Computed values

NbWSi4 (space group C2/m) / r2SCAN / mean Bader basin volume (Nb) 13.2 Å³ / mean Bader basin volume (W) 15.6 Å³ / mean Bader basin volume (Si) 13.8 Å³
Ta4MnS8 (space group P63/mmc) / r2SCAN / mean Bader basin volume (Mn) 11.0 Å³ / mean Bader basin volume (Ta) 13.0 Å³ / mean Bader basin volume (S) 22.5 Å³
Bi3Mn2 (space group R-3c) / r2SCAN / mean Bader basin volume (Mn) 14.9 Å³ / mean Bader basin volume (Bi) 34.3 Å³
RhNiZrSi2 (space group I-4m2) / r2SCAN / mean Bader basin volume (Zr) 14.0 Å³ / mean Bader basin volume (Ni) 12.4 Å³ / mean Bader basin volume (Rh) 18.2 Å³ / mean Bader basin volume (Si) 13.7 Å³